- Rh2NiGa3 [P4/mmm], neutral Rh vacancy, 24-atom cell: TPSS density of states within about 0.4 eV of the Fermi level 0.449 states/eV per atom
- CuTa2O6 (copper(II) tantalate) [P-1, No. 2], (100) slab, 10.9 Å thick: HSE06 (remark: not the ground state) mean distance to the nearest neighbour 1.860 Å, distance between the film's outermost nuclei 9.469 Å, shortest distance between two atoms 1.791 Å
- MnFeCoPd8 [Cm, No. 8]: PBEsol mean distance from Fe to its 12 nearest neighbours 2.666 Å, mean distance from Mn to its 12 nearest neighbours 2.693 Å
- YbAuSb, (10-10)-oriented film, roughly 8 Å in thickness, outermost Au sites occupied by Pd: PBEsol calculated band gap 0.0 eV
- UFeGa5 [P4/mmm], neutral Ga vacancy (12-fold site), 28-atom cell: LDA density of states within about 0.4 eV of the Fermi level 1.155 states/eV per atom, spin polarisation near the Fermi level 27.07 %, net spin moment of the cell 5.18 μB, largest spin moment on one atom 1.227 μB
- Al8P7As [Pm, No. 6], As_i (q = 0), 32 atoms per supercell, pure elements as reference: r2SCAN+D4 defect formation energy 4.4 eV
- CaMg2Pt [Pnma, No. 62], Ca_Pt (q = 0), 32 atoms per supercell, pure elements as reference: LAK (remark: doubtful: it includes the strain energy of another functional's geometry) defect formation energy 4.7 eV
- LaSc2NO2 [P-3m1, No. 164]: PBEsol density of states within about 0.2 eV of the Fermi level 0.227 states/eV per atom, shear modulus (Hill average) 126.8 GPa, Young's modulus (Hill average) 307.1 GPa, elastic constant C11 348.1 GPa, elastic constant C12 78.31 GPa, elastic constant C13 105.2 GPa
- Sc2AsTe [P6_3/mmc, No. 194], As_i (q = 0), 32 atoms per supercell: r2SCAN largest shift of a host atom 0.392 Å
- Y2RhAl4Ge2 [I4/mmm, No. 139], (101) slab, 8.1 Å thick: HSE06 (remark: doubtful: it includes the strain energy of another functional's geometry) surface energy 1.5 J/m²
- cubic aluminium arsenide: TASK calculated widest gap near the Fermi level 2.458 eV, calculated gap between filled and empty levels 2.458 eV [observed: band gap 2.2 eV (298 K)]
- Y6SiS5 [C2/m, No. 12], In_Y (site 1 of 2), 1 in every 18 substituted: r2SCAN lattice constant a 6.886 Å, lattice constant b 11.94 Å, lattice constant c 6.870 Å, mean distance from the doped site to its 6 nearest neighbours 2.936 Å, change in volume per atom 1.484 %
- Sc4Ge2Sb [I-42d, No. 122], As_Sb, 1 in every 4 substituted: r2SCAN density of states within about 0.4 eV of the Fermi level 0.731 states/eV per atom
- PbSn3Te4 [Cmmm, No. 65], Te_Sn (q = 0) (site 1 of 2), 32 atoms per supercell, pure elements as reference: optB86b-vdW (remark: doubtful: it includes the strain energy of another functional's geometry) defect formation energy 1.7 eV
- Au3Ag2In3 [P6_3/mcm, No. 193]: HSE06 (remark: doubtful: it includes the strain energy of another functional's geometry) energy of formation -0.2 eV per atom
- Mg2Au3Ag3 [Immm], (010) surface, 9.6 Å film: r2SCAN surface energy 0.8 J/m²